Simulation summary

Compound; Method; Remark; Static dielectric constant ε0
amorphous 79.5SiO2–17.5B2O3–3Al2O3 (mol%); r²SCAN; a learned potential made the glass; 3.795
amorphous 65.9SnO2–25.9ZnO–8.1Ga2O3 (mol%); r²SCAN; a learned potential made the glass; 14.416